Calculated properties

Within PBE0-D3(BJ), the gas-phase reaction SbCl3(NH3) → SbCl3 + NH3 is found to have a length of the Sb-N bond to the dissociating ligand before dissociation of 2.669 angstrom, a total WMBO to the leaving ligand of 0.20, a relaxed force constant of the dissociating bond of 27 N/m, a Q_Bader(L), L = leaving ligand, reactant geometry of 0.08 e and an electronic dissociation energy to unrelaxed fragments of 55 kJ mol⁻¹. the gas-phase reaction Sb(NH2)3 → Sb(NH2)2 + NH2 was studied in PBE0-D3(BJ), where its length of the Sb-N bond to the dissociating ligand before dissociation equals 2.031 angstrom, its total WMBO to the leaving ligand equals 0.86, its relaxed force constant of the dissociating bond equals 266 N/m, its Q_Bader(L), L = leaving ligand, reactant geometry equals -0.52 e and its electronic dissociation energy to unrelaxed fragments equals 313 kJ mol⁻¹. Within PBE0-D3(BJ), the gas-phase reaction SbMe2(hmds) → SbMe2 + hmds (hmds: bis(trimethylsilyl)amido) is found to have a length of the Sb-N bond to the dissociating ligand before dissociation of 2.059 angstrom, a total WMBO to the leaving ligand of 0.82, a relaxed force constant of the dissociating bond of 247 N/m, a Q_Bader(L), L = leaving ligand, reactant geometry of -0.56 e and an electronic dissociation energy to unrelaxed fragments of 306 kJ mol⁻¹. Within PBE0-D3(BJ), the gas-phase reaction SbMe2(NHtBu) → SbMe2 + NHtBu is found to have a length of the Sb-N bond to the dissociating ligand before dissociation of 2.041 angstrom, a total WMBO to the leaving ligand of 0.87, a relaxed force constant of the dissociating bond of 242 N/m, a Q_Bader(L), L = leaving ligand, reactant geometry of -0.53 e and an electronic dissociation energy to unrelaxed fragments of 257 kJ mol⁻¹. Within PBE0-D3(BJ), the gas-phase reaction SbMe2(NH2) → SbMe2 + NH2 is found to have a length of the Sb-N bond to the dissociating ligand before dissociation of 2.039 angstrom, a total WMBO to the leaving ligand of 0.89, a relaxed force constant of the dissociating bond of 243 N/m, a Q_Bader(L), L = leaving ligand, reactant geometry of -0.53 e and an electronic dissociation energy to unrelaxed fragments of 284 kJ mol⁻¹. Within PBE0-D3(BJ), the gas-phase reaction SbMe2(NHMe) → SbMe2 + NHMe is found to have a length of the Sb-N bond to the dissociating ligand before dissociation of 2.035 angstrom, a total WMBO to the leaving ligand of 0.87, a relaxed force constant of the dissociating bond of 244 N/m, a Q_Bader(L), L = leaving ligand, reactant geometry of -0.53 e and an electronic dissociation energy to unrelaxed fragments of 253 kJ mol⁻¹.